Simulation summary

GFN1-xTB (tight binding) predicts that ordered Ge0.8Si0.2 (#74) has a mean atomic volume of 23.8 Å³ per atom.